Calculated properties

- Ta5W (Cmmm): DFT (r2SCAN) tantalum 5d occupation number per atom 4.0, occupied Ta 5d band centre relative to E$_F$ -1.85 eV, tungsten 5d occupation number per atom 5.0, occupied W 5d band centre relative to E$_F$ -1.97 eV